Relaxed structures from a DFT study of interstitial Ni at the Si core of the Frank partial of vacancy type in SiC (P63mc)

They can include metastable forms and reference structures, such as a clean host or a free molecule. Learned potentials proposed many of the starting structures, and made any amorphous part.

The defect in the perfect supercell (C384NiSi384), relaxed in r2SCAN:
769
Lattice="15.992 -20.1532 0 15.992 20.1532 0 0 0 12.3107" pbc="T T T"
Si 17.784 -17.621 -0.001
C 17.774 -15.731 0
Si 15.992 -15.114 0
C 10.659 -13.224 0
C 15.992 -13.226 0
C 21.324 -13.226 -0.001
Si 14.215 -12.594 0
Si 19.548 -12.594 0
C 8.884 -10.7 0
C 14.215 -10.7 0
C 19.546 -10.7 0
Si 10.661 -10.077 0
Si 15.992 -10.077 0
Si 21.323 -10.077 0
C 10.662 -8.188 0
C 15.992 -8.188 0
C 21.322 -8.189 0
Si 7.109 -7.559 0
Si 12.439 -7.558 0
Si 17.769 -7.558 0
Si 23.099 -7.559 0
C 7.112 -5.665 -0.001
C 12.44 -5.663 0
C 17.769 -5.663 0
C 23.098 -5.664 0
Si 5.336 -5.042 0
Si 10.664 -5.04 0
Si 15.992 -5.04 0
Si 21.321 -5.04 0
C 5.34 -3.153 -0.001
C 10.665 -3.151 0
C 15.992 -3.151 0
C 21.32 -3.151 0
Si 3.566 -2.521 -0.001
Si 8.889 -2.52 0
Si 14.216 -2.52 0
Si 19.543 -2.52 0
C 8.891 -0.625 0
C 14.216 -0.625 0
C 19.542 -0.625 0
Si 10.666 -0.001 0
Si 15.992 -0.001 0
Si 21.317 -0.001 0
C 5.34 1.889 -0.001
C 10.665 1.887 0
C 15.992 1.887 0
C 21.32 1.888 0
Si 7.115 2.52 -0.001
Si 12.441 2.518 0
Si 17.768 2.518 0
Si 23.096 2.519 0
C 7.111 4.414 0
C 12.44 4.413 0
C 17.769 4.413 0
C 23.098 4.414 0
Si 5.335 5.04 -0.001
Si 10.663 5.037 0
Si 15.992 5.036 0
Si 21.321 5.037 0
Si 26.649 5.042 -0.001
C 10.662 6.925 0
C 15.992 6.924 0
C 21.322 6.926 0
Si 8.885 7.556 0
Si 14.215 7.555 0
Si 19.545 7.556 0
Si 24.875 7.559 0
C 14.215 9.449 0
C 19.546 9.45 0
C 8.884 9.45 0
Si 10.661 10.073 0
Si 15.992 10.073 0
Si 21.323 10.074 -0.001
C 10.659 11.961 0
C 15.992 11.96 0
C 21.325 11.962 -0.001
Si 12.436 12.589 -0.001
Si 17.771 12.59 0
C 17.774 14.482 0
Si 15.103 -17.64 1.539
C 15.103 -15.742 1.539
Si 13.325 -15.114 1.539
Si 18.663 -15.109 1.539
C 13.326 -13.226 1.539
C 18.659 -13.223 1.539
Si 11.549 -12.594 1.539
Si 16.881 -12.594 1.539
C 11.55 -10.7 1.539
C 16.881 -10.7 1.539
C 22.211 -10.701 1.539
Si 7.996 -10.078 1.539
Si 13.327 -10.077 1.539
Si 18.658 -10.077 1.539
C 7.997 -8.189 1.539
C 13.327 -8.188 1.539
C 18.657 -8.189 1.539
C 23.987 -8.19 1.539
Si 9.774 -7.558 1.539
Si 15.104 -7.557 1.539
Si 20.434 -7.558 1.539
Si 25.764 -7.56 1.539
C 9.776 -5.664 1.539
C 15.104 -5.663 1.539
C 20.433 -5.664 1.539
C 25.763 -5.664 1.539
Si 8 -5.04 1.539
Si 13.328 -5.04 1.539
Si 18.657 -5.04 1.539
Si 23.986 -5.04 1.539
C 2.692 -3.171 1.539
C 8.002 -3.152 1.539
C 13.328 -3.151 1.539
C 18.656 -3.151 1.539
C 23.984 -3.151 1.539
C 29.301 -3.169 1.539
Si 6.227 -2.521 1.539
Si 11.553 -2.52 1.539
Si 16.88 -2.52 1.539
Si 22.207 -2.52 1.539
Si 27.532 -2.529 1.539
Ni 31.098 -0.922 1.54
C 1.008 -0.623 1.538
C 6.231 -0.625 1.539
C 11.553 -0.625 1.539
C 16.879 -0.625 1.539
C 22.205 -0.625 1.539
C 27.489 -0.631 1.539
Si 2.709 0.01 1.539
Si 8.004 -0.001 1.539
Si 13.329 -0.002 1.539
Si 18.655 -0.001 1.539
Si 23.98 -0.001 1.539
Si 29.201 0.058 1.539
C 2.68 1.899 1.539
C 8.002 1.888 1.539
C 13.328 1.887 1.539
C 18.656 1.887 1.539
C 23.984 1.888 1.539
C 29.3 1.918 1.539
Si 4.455 2.525 1.539
Si 9.777 2.519 1.539
Si 15.104 2.518 1.539
Si 20.432 2.519 1.539
Si 25.76 2.52 1.539
C 4.448 4.419 1.539
C 9.775 4.413 1.539
C 15.104 4.412 1.539
C 20.433 4.413 1.539
C 25.763 4.415 1.539
Si 7.999 5.038 1.539
Si 13.328 5.036 1.539
Si 18.657 5.037 1.539
Si 23.986 5.038 1.539
C 7.997 6.926 1.539
C 13.327 6.924 1.539
C 18.657 6.925 1.539
C 23.987 6.926 1.539
Si 6.221 7.558 1.539
Si 11.55 7.555 1.539
Si 16.88 7.555 1.539
Si 22.21 7.557 1.539
C 11.549 9.45 1.539
C 16.881 9.449 1.539
C 22.211 9.451 1.539
Si 7.996 10.075 1.539
Si 13.327 10.072 1.539
Si 18.658 10.072 1.539
C 13.326 11.96 1.539
C 18.66 11.96 1.539
Si 15.103 12.591 1.539
Si 20.438 12.59 1.539
C 15.103 14.485 1.539
C 20.443 14.482 1.539
Si 13.32 15.101 1.539
Si 18.668 15.1 1.539
Si 16.917 17.606 1.539
C 16.001 -18.235 3.091
Si 17.784 -17.621 3.078
C 17.774 -15.731 3.078
Si 15.992 -15.114 3.078
C 10.659 -13.224 3.078
C 15.992 -13.226 3.077
C 21.324 -13.226 3.078
Si 14.215 -12.594 3.078
Si 19.548 -12.594 3.078
C 8.884 -10.7 3.078
C 14.215 -10.7 3.078
C 19.546 -10.7 3.078
Si 10.661 -10.077 3.078
Si 15.992 -10.077 3.078
Si 21.323 -10.077 3.078
C 10.662 -8.188 3.078
C 15.992 -8.188 3.078
C 21.322 -8.189 3.078
Si 7.109 -7.559 3.078
Si 12.439 -7.558 3.078
Si 17.769 -7.558 3.078
Si 23.099 -7.559 3.078
C 7.112 -5.665 3.078
C 12.44 -5.663 3.078
C 17.769 -5.663 3.078
C 23.098 -5.664 3.078
Si 5.336 -5.042 3.078
Si 10.664 -5.04 3.078
Si 15.992 -5.04 3.078
Si 21.321 -5.04 3.078
Si 26.651 -5.042 3.079
C 5.34 -3.153 3.079
C 10.665 -3.151 3.078
C 15.992 -3.151 3.078
C 21.32 -3.151 3.078
C 26.647 -3.152 3.081
Si 3.566 -2.521 3.079
Si 8.889 -2.52 3.078
Si 14.216 -2.52 3.078
Si 19.543 -2.52 3.078
Si 24.87 -2.521 3.08
C 3.58 -0.624 3.083
C 8.891 -0.625 3.078
C 14.216 -0.625 3.078
C 19.542 -0.625 3.078
C 24.861 -0.625 3.082
Si 5.349 -0.001 3.082
Si 10.666 -0.001 3.078
Si 15.992 -0.001 3.078
Si 21.317 -0.001 3.078
Si 26.632 -0.002 3.092
C 5.34 1.889 3.079
C 10.665 1.887 3.078
C 15.992 1.887 3.078
C 21.32 1.888 3.078
C 26.647 1.889 3.081
Si 7.115 2.52 3.078
Si 12.441 2.518 3.078
Si 17.768 2.518 3.078
Si 23.096 2.519 3.078
Si 28.42 2.532 3.088
C 7.111 4.414 3.078
C 12.44 4.413 3.078
C 17.769 4.413 3.078
C 23.098 4.414 3.078
C 28.426 4.423 3.081
Si 5.335 5.04 3.078
Si 10.663 5.037 3.078
Si 15.992 5.036 3.078
Si 21.321 5.037 3.078
Si 26.649 5.042 3.079
C 10.662 6.925 3.078
C 15.992 6.924 3.078
C 21.322 6.926 3.078
Si 8.885 7.556 3.078
Si 14.215 7.555 3.078
Si 19.545 7.556 3.078
Si 24.875 7.559 3.078
C 14.215 9.449 3.078
C 19.546 9.45 3.078
C 8.884 9.45 3.078
Si 10.661 10.073 3.078
Si 15.992 10.073 3.078
Si 21.323 10.074 3.078
C 10.659 11.961 3.078
C 15.992 11.96 3.078
C 21.325 11.962 3.079
Si 12.436 12.589 3.079
Si 17.771 12.59 3.078
C 12.434 14.481 3.081
C 17.774 14.482 3.078
Si 15.994 15.101 3.082
C 15.999 16.985 3.09
Si 14.196 17.605 3.107
C 30.146 -0.624 3.176
Si 0.059 0.059 3.176
Si 15.096 -17.621 4.627
C 15.1 -15.73 4.62
Si 13.323 -15.108 4.619
Si 18.661 -15.112 4.618
C 13.326 -13.222 4.617
C 18.659 -13.225 4.617
Si 11.548 -12.593 4.617
Si 16.881 -12.595 4.617
C 11.549 -10.699 4.617
C 16.881 -10.7 4.616
C 22.211 -10.701 4.617
Si 7.996 -10.077 4.617
Si 13.327 -10.076 4.617
Si 18.658 -10.077 4.617
C 7.997 -8.189 4.617
C 13.327 -8.188 4.617
C 18.657 -8.189 4.617
C 23.987 -8.19 4.617
Si 9.774 -7.558 4.617
Si 15.104 -7.557 4.617
Si 20.434 -7.558 4.617
Si 25.763 -7.561 4.617
C 9.776 -5.663 4.617
C 15.104 -5.663 4.617
C 20.433 -5.664 4.616
C 25.761 -5.666 4.617
Si 8 -5.04 4.617
Si 13.328 -5.04 4.617
Si 18.657 -5.04 4.616
Si 23.985 -5.041 4.617
C 2.672 -3.151 4.617
C 8.002 -3.152 4.617
C 13.329 -3.151 4.617
C 18.656 -3.151 4.616
C 23.982 -3.152 4.618
C 29.304 -3.172 4.636
Si 6.227 -2.52 4.618
Si 11.553 -2.52 4.617
Si 16.88 -2.52 4.616
Si 22.206 -2.52 4.617
Si 27.533 -2.521 4.623
C 6.232 -0.625 4.62
C 11.553 -0.625 4.617
C 16.879 -0.625 4.616
C 22.202 -0.625 4.618
C 27.522 -0.624 4.631
Si 2.69 -0.002 4.622
Si 8.005 -0.001 4.618
Si 13.329 -0.002 4.617
Si 18.654 -0.001 4.616
Si 23.976 -0.001 4.62
Si 29.296 0.011 4.647
C 2.672 1.889 4.618
C 8.002 1.888 4.617
C 13.329 1.887 4.617
C 18.656 1.887 4.616
C 23.982 1.888 4.618
C 29.31 1.9 4.625
Si 4.45 2.52 4.617
Si 9.777 2.519 4.617
Si 15.104 2.518 4.617
Si 20.432 2.519 4.616
Si 25.758 2.521 4.619
C 4.445 4.415 4.617
C 9.775 4.413 4.617
C 15.104 4.412 4.617
C 20.433 4.413 4.616
C 25.762 4.416 4.617
Si 7.999 5.037 4.617
Si 13.328 5.036 4.617
Si 18.657 5.037 4.617
Si 23.985 5.039 4.617
C 7.997 6.926 4.617
C 13.327 6.924 4.617
C 18.657 6.925 4.617
C 23.987 6.927 4.617
Si 6.22 7.558 4.617
Si 11.55 7.555 4.617
Si 16.88 7.555 4.617
Si 22.21 7.557 4.617
C 11.549 9.449 4.617
C 16.881 9.45 4.617
C 22.211 9.451 4.617
Si 7.996 10.075 4.617
Si 13.326 10.072 4.617
Si 18.658 10.073 4.617
C 13.325 11.959 4.617
C 18.659 11.962 4.617
Si 15.103 12.589 4.618
Si 20.436 12.594 4.617
C 15.1 14.482 4.62
C 20.437 14.489 4.617
Si 13.32 15.099 4.623
Si 18.66 15.112 4.616
Si 16.884 17.625 4.621
C 0.915 -0.631 4.655
C 15.99 -18.264 6.157
Si 17.77 -17.634 6.156
C 17.769 -15.739 6.155
Si 15.992 -15.111 6.157
C 10.659 -13.224 6.155
C 15.993 -13.224 6.156
C 21.324 -13.227 6.156
Si 14.215 -12.592 6.156
Si 19.547 -12.595 6.156
C 8.884 -10.7 6.155
C 14.215 -10.699 6.155
C 19.546 -10.701 6.156
Si 10.661 -10.076 6.155
Si 15.992 -10.076 6.155
Si 21.323 -10.078 6.155
C 10.662 -8.188 6.155
C 15.992 -8.188 6.155
C 21.322 -8.189 6.155
Si 7.109 -7.558 6.155
Si 12.439 -7.557 6.155
Si 17.769 -7.557 6.155
Si 23.098 -7.559 6.155
C 7.11 -5.664 6.156
C 12.44 -5.663 6.155
C 17.769 -5.663 6.155
C 23.096 -5.665 6.155
Si 5.333 -5.04 6.155
Si 10.664 -5.04 6.155
Si 15.992 -5.039 6.155
Si 21.32 -5.04 6.155
Si 26.649 -5.043 6.157
C 5.336 -3.151 6.156
C 10.665 -3.151 6.156
C 15.992 -3.151 6.155
C 21.318 -3.152 6.155
C 26.645 -3.154 6.158
Si 3.56 -2.521 6.156
Si 8.89 -2.52 6.156
Si 14.216 -2.52 6.155
Si 19.543 -2.52 6.155
Si 24.869 -2.521 6.157
C 3.568 -0.625 6.161
C 8.892 -0.625 6.156
C 14.216 -0.625 6.155
C 19.541 -0.625 6.155
C 24.863 -0.625 6.159
C 30.2 -0.624 6.168
Si 5.343 -0.001 6.158
Si 10.667 -0.002 6.156
Si 15.992 -0.001 6.155
Si 21.315 -0.001 6.156
Si 26.637 0 6.162
Si 31.979 -0.002 6.17
C 5.337 1.888 6.156
C 10.665 1.887 6.156
C 15.992 1.887 6.155
C 21.318 1.888 6.155
C 26.645 1.89 6.158
Si 7.113 2.519 6.156
Si 12.441 2.518 6.155
Si 17.768 2.518 6.155
Si 23.094 2.52 6.156
Si 28.422 2.527 6.16
C 7.11 4.414 6.156
C 12.44 4.413 6.155
C 17.769 4.413 6.155
C 23.097 4.414 6.155
C 28.425 4.42 6.158
Si 5.333 5.038 6.156
Si 10.663 5.036 6.155
Si 15.992 5.036 6.155
Si 21.32 5.037 6.155
Si 26.649 5.041 6.156
C 10.662 6.925 6.155
C 15.992 6.924 6.155
C 21.322 6.926 6.155
Si 8.885 7.556 6.155
Si 14.216 7.555 6.155
Si 19.545 7.556 6.155
Si 24.875 7.559 6.155
C 8.884 9.45 6.155
C 14.216 9.448 6.155
C 19.546 9.451 6.156
Si 10.661 10.072 6.155
Si 15.992 10.073 6.156
Si 21.323 10.075 6.156
C 10.659 11.96 6.156
C 15.992 11.961 6.156
C 21.324 11.964 6.156
Si 12.435 12.588 6.157
Si 17.769 12.594 6.155
C 12.432 14.48 6.16
C 17.769 14.489 6.155
Si 15.99 15.111 6.156
C 15.989 17.001 6.157
Si 14.209 17.632 6.16
Si 15.099 -17.631 7.694
C 15.101 -15.736 7.694
Si 13.324 -15.11 7.694
Si 18.659 -15.115 7.694
C 13.326 -13.223 7.694
C 18.658 -13.227 7.694
Si 11.549 -12.593 7.694
Si 16.882 -12.593 7.694
C 11.55 -10.699 7.694
C 16.881 -10.7 7.694
C 22.211 -10.702 7.694
Si 7.996 -10.077 7.694
Si 13.327 -10.076 7.694
Si 18.658 -10.077 7.694
C 7.997 -8.189 7.694
C 13.327 -8.188 7.694
C 18.657 -8.188 7.694
C 23.986 -8.191 7.694
Si 9.774 -7.558 7.694
Si 15.104 -7.557 7.694
Si 20.434 -7.558 7.694
Si 25.762 -7.561 7.694
C 9.775 -5.663 7.694
C 15.104 -5.663 7.694
C 20.433 -5.664 7.694
C 25.759 -5.667 7.694
Si 7.999 -5.04 7.694
Si 13.328 -5.039 7.694
Si 18.656 -5.04 7.694
Si 23.984 -5.041 7.694
C 2.667 -3.15 7.694
C 8.001 -3.151 7.694
C 13.329 -3.151 7.694
C 18.655 -3.151 7.694
C 23.981 -3.153 7.694
C 29.312 -3.155 7.694
Si 6.225 -2.52 7.694
Si 11.553 -2.52 7.694
Si 16.88 -2.52 7.694
Si 22.205 -2.52 7.694
Si 27.535 -2.521 7.694
C 0.893 -0.625 7.694
C 6.231 -0.626 7.694
C 11.554 -0.625 7.694
C 16.878 -0.626 7.694
C 22.201 -0.625 7.694
C 27.532 -0.625 7.694
Si 2.672 -0.001 7.694
Si 8.005 -0.002 7.694
Si 13.329 -0.002 7.694
Si 18.654 -0.001 7.694
Si 23.975 -0.001 7.694
Si 29.309 0 7.694
C 2.668 1.888 7.694
C 8.001 1.887 7.694
C 13.329 1.887 7.694
C 18.655 1.887 7.694
C 23.981 1.889 7.694
C 29.313 1.892 7.694
Si 4.446 2.519 7.694
Si 9.777 2.518 7.694
Si 15.105 2.518 7.694
Si 20.431 2.519 7.694
Si 25.757 2.522 7.694
C 4.444 4.414 7.694
C 9.775 4.413 7.694
C 15.104 4.412 7.694
C 20.433 4.413 7.694
C 25.76 4.417 7.694
Si 7.999 5.037 7.694
Si 13.328 5.036 7.694
Si 18.656 5.037 7.694
Si 23.984 5.039 7.694
C 7.997 6.925 7.694
C 13.327 6.924 7.694
C 18.657 6.925 7.694
C 23.986 6.927 7.694
Si 6.22 7.557 7.694
Si 11.55 7.555 7.694
Si 16.881 7.555 7.694
Si 22.21 7.557 7.694
C 11.55 9.449 7.694
C 16.881 9.45 7.694
C 22.211 9.452 7.694
Si 7.996 10.074 7.694
Si 13.327 10.071 7.694
Si 18.657 10.075 7.694
C 13.326 11.958 7.694
C 18.658 11.964 7.694
Si 15.103 12.592 7.694
Si 20.435 12.595 7.694
C 15.101 14.487 7.694
C 20.436 14.49 7.694
Si 13.322 15.108 7.694
Si 18.658 15.113 7.694
Si 16.881 17.632 7.694
C 15.99 -18.264 9.231
Si 17.77 -17.634 9.233
C 17.769 -15.739 9.233
Si 15.992 -15.111 9.232
C 10.659 -13.224 9.233
C 15.993 -13.224 9.232
C 21.324 -13.227 9.233
Si 14.215 -12.592 9.233
Si 19.547 -12.595 9.232
C 8.884 -10.7 9.233
C 14.215 -10.699 9.233
C 19.546 -10.701 9.233
Si 10.661 -10.076 9.233
Si 15.992 -10.076 9.233
Si 21.323 -10.078 9.233
C 10.662 -8.188 9.233
C 15.992 -8.188 9.233
C 21.322 -8.189 9.233
Si 7.109 -7.558 9.233
Si 12.439 -7.557 9.233
Si 17.769 -7.557 9.233
Si 23.098 -7.559 9.233
C 7.11 -5.664 9.233
C 12.44 -5.663 9.233
C 17.769 -5.663 9.233
C 23.096 -5.665 9.233
Si 5.333 -5.04 9.233
Si 10.664 -5.04 9.233
Si 15.992 -5.039 9.233
Si 21.32 -5.04 9.233
Si 26.649 -5.043 9.232
C 5.336 -3.151 9.232
C 10.665 -3.151 9.233
C 15.992 -3.151 9.233
C 21.318 -3.152 9.233
C 26.645 -3.154 9.23
Si 3.56 -2.521 9.232
Si 8.89 -2.52 9.233
Si 14.216 -2.52 9.233
Si 19.543 -2.52 9.233
Si 24.869 -2.521 9.231
C 3.568 -0.625 9.228
C 8.892 -0.625 9.232
C 14.216 -0.625 9.233
C 19.541 -0.626 9.233
C 24.863 -0.625 9.23
C 30.2 -0.624 9.22
Si 5.343 -0.001 9.23
Si 10.667 -0.002 9.233
Si 15.992 -0.001 9.233
Si 21.315 -0.001 9.233
Si 26.637 0 9.227
Si 31.979 -0.002 9.218
C 5.337 1.888 9.232
C 10.665 1.887 9.233
C 15.992 1.887 9.233
C 21.318 1.888 9.233
C 26.645 1.89 9.231
Si 7.113 2.519 9.233
Si 12.441 2.518 9.233
Si 17.768 2.518 9.233
Si 23.094 2.52 9.233
Si 28.422 2.527 9.228
C 7.11 4.414 9.233
C 12.44 4.413 9.233
C 17.769 4.413 9.233
C 23.097 4.414 9.233
C 28.426 4.42 9.231
Si 5.333 5.038 9.233
Si 10.663 5.036 9.233
Si 15.992 5.036 9.233
Si 21.32 5.037 9.233
Si 26.649 5.041 9.232
C 10.662 6.925 9.233
C 15.992 6.924 9.233
C 21.322 6.926 9.233
Si 8.885 7.556 9.233
Si 14.216 7.555 9.233
Si 19.545 7.556 9.233
Si 24.875 7.559 9.233
C 8.884 9.45 9.233
C 14.216 9.448 9.233
C 19.546 9.451 9.233
Si 10.661 10.072 9.233
Si 15.992 10.073 9.233
Si 21.323 10.075 9.233
C 10.659 11.96 9.233
C 15.992 11.961 9.232
C 21.324 11.964 9.233
Si 12.435 12.588 9.231
Si 17.769 12.594 9.233
C 12.432 14.48 9.229
C 17.769 14.489 9.233
Si 15.99 15.111 9.233
C 15.989 17.001 9.231
Si 14.209 17.632 9.228
C 0.915 -0.631 10.733
Si 29.296 0.011 10.742
Si 15.096 -17.621 10.761
C 15.1 -15.73 10.769
Si 13.323 -15.108 10.769
Si 18.661 -15.112 10.771
C 13.326 -13.222 10.771
C 18.659 -13.225 10.771
Si 11.548 -12.593 10.772
Si 16.881 -12.595 10.772
C 11.549 -10.699 10.772
C 16.881 -10.7 10.772
C 22.211 -10.701 10.772
Si 7.996 -10.077 10.772
Si 13.327 -10.076 10.772
Si 18.658 -10.077 10.772
C 7.997 -8.189 10.771
C 13.327 -8.188 10.772
C 18.657 -8.189 10.772
C 23.987 -8.19 10.772
Si 9.774 -7.558 10.772
Si 15.104 -7.557 10.772
Si 20.434 -7.558 10.772
Si 25.763 -7.561 10.772
C 9.776 -5.663 10.772
C 15.104 -5.663 10.772
C 20.433 -5.664 10.772
C 25.761 -5.666 10.771
Si 8 -5.04 10.771
Si 13.328 -5.039 10.772
Si 18.657 -5.04 10.772
Si 23.985 -5.041 10.771
C 2.672 -3.151 10.771
C 8.002 -3.152 10.771
C 13.329 -3.151 10.772
C 18.656 -3.151 10.772
C 23.982 -3.152 10.771
C 29.304 -3.172 10.753
Si 6.227 -2.52 10.771
Si 11.553 -2.52 10.772
Si 16.88 -2.52 10.772
Si 22.206 -2.52 10.771
Si 27.533 -2.521 10.766
C 6.232 -0.625 10.768
C 11.553 -0.625 10.772
C 16.879 -0.625 10.772
C 22.202 -0.626 10.771
C 27.522 -0.624 10.758
Si 2.69 -0.002 10.766
Si 8.005 -0.001 10.77
Si 13.329 -0.002 10.772
Si 18.654 -0.001 10.772
Si 23.976 -0.001 10.769
C 2.672 1.889 10.771
C 8.002 1.888 10.771
C 13.329 1.887 10.772
C 18.656 1.887 10.772
C 23.982 1.888 10.771
C 29.31 1.9 10.764
Si 4.45 2.52 10.771
Si 9.777 2.519 10.771
Si 15.104 2.518 10.772
Si 20.431 2.519 10.772
Si 25.758 2.521 10.769
C 4.445 4.415 10.772
C 9.775 4.413 10.772
C 15.104 4.412 10.772
C 20.433 4.413 10.772
C 25.762 4.416 10.771
Si 7.999 5.037 10.771
Si 13.328 5.036 10.772
Si 18.657 5.037 10.772
Si 23.985 5.039 10.772
C 7.997 6.926 10.772
C 13.327 6.924 10.772
C 18.657 6.925 10.772
C 23.987 6.927 10.772
Si 6.22 7.558 10.771
Si 11.55 7.555 10.772
Si 16.88 7.555 10.772
Si 22.21 7.557 10.772
C 11.549 9.449 10.772
C 16.881 9.45 10.772
C 22.211 9.451 10.771
Si 7.996 10.075 10.772
Si 13.326 10.072 10.772
Si 18.658 10.073 10.771
C 13.325 11.959 10.771
C 18.659 11.962 10.771
Si 15.103 12.589 10.771
Si 20.436 12.594 10.772
C 15.1 14.482 10.769
C 20.437 14.489 10.772
Si 13.32 15.099 10.765
Si 18.66 15.112 10.772
Si 16.885 17.625 10.768
C 30.147 -0.624 12.213
Si 0.059 0.059 12.213
C 16.001 -18.235 12.297
Si 26.651 -5.042 12.309
C 26.647 -3.152 12.307
Si 24.87 -2.521 12.309
C 3.58 -0.624 12.305
C 24.861 -0.625 12.306
Si 5.349 -0.001 12.307
Si 26.632 -0.002 12.297
C 26.647 1.889 12.308
Si 28.42 2.532 12.3
C 28.426 4.423 12.307
C 12.434 14.481 12.308
Si 15.994 15.101 12.306
C 15.999 16.984 12.298
Si 14.196 17.605 12.281
